Compound; Space group; System; Method; Remark; Result
TiPdZnAl; F-43m; (110) surface, 10.9 Å film; HSE06; -; work function 4.4 eV
FeHfScMg; P4mm, #99; -; PET-OMat-S (machine-learned potential); -; bulk modulus 61 GPa
BiAg₂Mg₂Sb; Imma, #74; -; PBEsol; -; "density of states within about 0.4 eV of the Fermi level 0.204 states/eV per atom; highest zone-centre vibration of the computed cell 207.1 cm⁻¹"
La₂GeBr₂; C2/m, #12; -; r2SCAN+D3(BJ); -; bulk modulus 26 GPa
GaZn₂Ir₄Ti; P4/mmm, #123; Ti_Ir⁰ defect, cell size N_atoms = 32; r2SCAN; -; "mean outward shift of the defect site's first shell of neighbours 0.069 Å; largest shift of a host atom 0.135 Å"
AlPSiS; -; two-dimensional crystal; HSE06; doubtful; electron affinity 4.2 eV
Rh₆SrGe₃Si; P6̄m2, #187; Sb_Si defect, 1 in every 6 substituted; r2SCAN; -; density of states within about 0.4 eV of the Fermi level 0.386 states/eV per atom
Hf₃SrN₄; P6₃/mmc, #194; Nᵢ⁰ defect, 48-atom supercell, referenced to the pure elements; HSE06; doubtful: it includes the strain energy of another functional's geometry; formation energy 2.2 eV
(100)-oriented Ti₂HfC surface; Cmmm, #65; film thickness 4.6 Å; PBEsol; -; surface energy 2.0 J/m2
NiSrGeN; P4/nmm, #129; -; HSE06; doubtful; density of states within about 0.2 eV of the Fermi level 0.228 states/eV per atom
Pt2Co3Cu3; C222; -; PBEsol; -; formation energy 0.0 eV/atom
W₃V; Fm3̄m, #225; -; LDA; -; volume 15 Å³/atom